| Crystal | Symmetry | Theory | avg. NN distance at the Rh site (6 neighbors) [angstrom] |
|---|---|---|---|
| RhPt2Te6 | No. 12 | GGA-PBE | 2.673 |